DFT results

Compound  Space group  Case  Theory  Remark  Result
Rb4IrO4  I4/m  neutral O interstitial, 36-atom cell  r2SCAN+rVV10  not the ground state  total spin magnetic moment of the cell 12 μ_B; largest single-site spin moment (m_max) 1.375 μ_B
In2Al2AsSb3  P-4m2, tetragonal  neutral As_Sb center (next to 4 In), supercell of 32 atoms  r²SCAN  -  average outward displacement of the defect's nearest neighbors -0.129 Å; largest atomic shift in the host crystal 0.130 Å
ThSi2  P6/mmm  neutral Si vacancy, 24-atom cell, Si-rich  r²SCAN  -  E_f 0.26 eV
ZrTa2Si2  P4/mbm, tetragonal  W_Zr center, 1-in-6 replacement  SCAN+rVV10  -  DOS near EF (about ±0.4 eV) 0.400 states/eV per atom
HfTiMoCo  F-43m  (110) surface, 8.8 Å film  MS-B86bl  doubtful: it includes the strain energy of another functional's geometry  surface energy per unit area 2.41 J/m^2
Bi4P4Te3S  Pm, monoclinic  -  GGA-PBEsol  -  average distance d_avg from Te to the 4 nearest atoms 3.105 Å; average distance d_avg from S to the 4 nearest atoms 2.845 Å
Fe6GaAl  P4/mmm  -  GGA-PBEsol  -  DOS near EF (about ±0.4 eV) 0.709 states/eV per atom; spin polarization near EF -16.42 %; largest single-site spin moment (m_max) 2.332 μ_B
Sc4PS4  I4/m, tetragonal  (110) surface plane, 5.8 Å thin film  r²SCAN  -  surface energy per unit area 1.15 J/m^2
ordered LaP0.8Sb0.2  C2/m, monoclinic  -  GGA-PBEsol  without LO-TO splitting  top zone-centre optical mode 255 cm⁻¹
Sc4SbTeSe2  P2/m  -  r2SCAN-L  -  formation energy per atom -1.42 eV/atom
CdAs2  P41212, tetragonal  -  HSE  -  cell volume per atom 27.6 Å^3/atom
chalcopyrite CuBSe2  -  Hf_Cu center, 1-in-8 replacement  r²SCAN  -  total spin magnetic moment of the cell 1.073 μ_B; largest single-site spin moment (m_max) 0.540 μ_B
Au4In3Sb3  P3m1, trigonal  neutral v_Au center (site 4 of 4), supercell size: 30 atoms, reference: pure elements  r²SCAN  -  E_f 0.39 eV
Ba8Sn3GeP8  P1, triclinic  -  r²SCAN  doubtful  harmonic mean of the directional hole effective masses 0.660 m_0
CaAu2Al  R-3m, rhombohedral  (11-20) surface plane, 4.5 Å thin film  HSEsol  -  calculated bandgap 0.00 eV
Cu3Al  Pm-3n, cubic  Pb_Al center, 1-in-8 replacement  GGA-PBEsol  -  energy of substitution 1.44 eV